First-principles data

PBE predicts that tungsten diselenide (WSe2) (No. 12) has a magnetic moment of 0.00 Bohr magnetons per atom.